Calculated properties

r2SCAN+U gives AgFeMo2O8 [C2/c] a modulus of elasticity in shear of 21 GPa and an elastic modulus of 53 GPa.
r2SCAN+rVV10 gives tetragonal CuInSiSe4 [I-4] a modulus of elasticity in shear of 21 GPa and an elastic modulus of 54 GPa.